rev-vdW-DF2 gives gaseous AlC2H8N, the monomer of Al3(NMe2)3H6 (from the crystal with space group P21/c, 4 formula units per primitive cell) a net dipole moment of 1.05 D and a lowest harmonic frequency of 203 cm^-1.

rev-vdW-DF2 gives an extra N atom at an interstitial site inside free-standing monolayer MoSi2N4 a stable charge state at midgap Fermi level of -1 e.